First-principles data

C interstitial at the 61.9° Σ17 (1 -5 5)/(-7 -1 1) asymmetric GB of CaF2-type CoSi2, site ranked 3 of 107 from the most stable by a learned potential, 0.99 solute atoms per nm²
functional: RPBE
remark: not checked against measurements; may depend on the cell's size
E_seg (vs. most stable site in bulk CoSi2, negative = bound): -0.81 eV